DFT results

Q: What does PET-OMat-S (machine-learned potential) give for TaNiGe in P6_3mc, no. 186 (remark: without LO-TO splitting)?
A: The top optical phonon is 258 cm⁻¹.

Task: estimate the SevenNet-0 (machine-learned potential) result for Zr2TiCu in P4/mmm, no. 123 (remark: doubtful: it relaxed to a cell whose proportions differ from the given one's by over 8%; without LO-TO splitting).
Answer: top optical phonon 151 cm⁻¹

Task: estimate the r2SCAN result for Lu2Si2O7 in C2/m (+3% biaxial strain in the (100) plane, other dimensions held) (remark: without LO-TO splitting).
Answer: top optical phonon 1078 cm⁻¹

Task: estimate the rVV10 result for Nb3Se2Te4 in P3m1, no. 156 (pressurized to 2 GPa) (remark: without LO-TO splitting).
Answer: top optical phonon 270 cm⁻¹

Q: What does SevenNet-0 (machine-learned potential) give for Au2In in I4/mcm, no. 140 (remark: without LO-TO splitting)?
A: The top optical phonon is 152 cm⁻¹.

Task: estimate the PBEsol result for tetragonal SrHfO3 in I4/mcm (-1.5% biaxial strain in the (110) plane) (remark: without LO-TO splitting).
Answer: top optical phonon 852 cm⁻¹

Task: estimate the rVV10 result for AtCl3 in Cmc2_1, no. 36 (applied [100]–[001] shear of +3.6%) (remark: doubtful: it relaxed to a cell whose proportions differ from the given one's by over 8%; without LO-TO splitting).
Answer: top optical phonon 292 cm⁻¹

Task: estimate the r2SCAN result for Hg3ZnTe4 in Pm, no. 6 ([100] axis strained by -3.6%, remaining dimensions unchanged) (remark: without LO-TO splitting).
Answer: top optical phonon 182 cm⁻¹